Task: estimate the HSE06 result for a (110) slab of TiCo<sub>2</sub>Al<sub>2</sub> intermetallic (I4mm, tetragonal) (11.9 Å thick film) (remark: doubtful: it includes the strain energy of another functional's geometry).
Answer: γ<sub>surf</sub> 2.20 J/m²

Task: estimate the HSE06 result for a (11-20) slab of LuTeH (P-6m2, hexagonal) (3.9 Å thick film).
Answer: γ<sub>surf</sub> 0.47 J/m²

Task: estimate the LDA result for the (001) surface of Cr (Pm-3n) (10.7 Å film) (remark: doubtful: it includes the strain energy of another functional's geometry).
Answer: γ<sub>surf</sub> 3.92 J/m²
In experiments on Cr (phase not stated), the mean surface energy is 2.3 J/m² (at melting point).

Q: What does r2SCAN+D3(BJ) give for a (100) slab of ZnSe (zinc selenide) (P4<sub>2</sub>/mnm, tetragonal) (10.3 Å thick film)?
A: The γ<sub>surf</sub> is 0.39 J/m².
In the lab, ZnSe (F-43m) shows a surface energy of 0.6 J/m² ((110) face, fracture energy, fracture experiments).